Compound; Symmetry; Method; Result
Al4As3P; P-43m; r²SCAN; length of lattice vector a 5.625 angstrom
Zr2W2C3; R3m; r²SCAN; "length of lattice vector a 3.166 angstrom; c-axis lattice parameter 30.69 angstrom"